Calculated properties

## Ti3Co4Zn in R-3m, Nb substituting for Ti (14-fold site), 1 in 12
r2SCAN+rVV10 results
remark: doubtful: it includes the strain energy of another functional's geometry
ΔE_sub: 0.6 eV

## intermetallic Mg3La3PdIn2(10-10) surface in P-62m, No. 189, d_slab = 13.2 Å
DFT (r2SCAN) results
vacuum work function: 3.0 eV